Computed values

Task: estimate the DFT (r2SCAN) result for titanium tin tantalum sulfide (TiSnTaS6) in P3m1.
Answer: mean density of states in a window of roughly ±0.2 eV centred on EF 0.304 states/eV per atom

Task: estimate the WC result for lead tin zinc telluride (PbSn2ZnTe4) in P4mm.
Answer: mean density of states in a window of roughly ±0.2 eV centred on EF 0.195 states/eV per atom

Task: estimate the hybrid DFT (HSE06) result for the V-Mo-Ru compound V4Mo3Ru2 in P-3m1 (pressure: 4 GPa).
Answer: mean density of states in a window of roughly ±0.2 eV centred on EF 0.431 states/eV per atom

Q: What does DFT (PBEsol) give for TaWTi3C5 in R3m?
A: The mean density of states in a window of roughly ±0.2 eV centred on EF is 0.309 states/eV per atom.

Q: What does DFT (r2SCAN) give for NbNiSi3 in Cmmm (+1.6% uniaxial strain along [001])?
A: The mean density of states in a window of roughly ±0.2 eV centred on EF is 0.465 states/eV per atom, the strain-induced change in total energy is 2.322 meV per atom and the longitudinal stress in uniaxial tension (+) or compression (−) is 3.272 GPa.

Task: estimate the DFT (r2SCAN) result for HfPSe in Immm.
Answer: mean density of states in a window of roughly ±0.2 eV centred on EF 0.152 states/eV per atom

Q: What does DFT (r2SCAN) give for the Li-Cd-In compound Li2CdIn in F-43m?
A: The mean density of states in a window of roughly ±0.2 eV centred on EF is 0.247 states/eV per atom and the Fermi-surface average of vF is 11.33 10⁵ m/s.

Q: What does DFT (r2SCAN) give for iron gold antimonide (FeAuSb4) in P2/m?
A: The mean density of states in a window of roughly ±0.2 eV centred on EF is 0.440 states/eV per atom.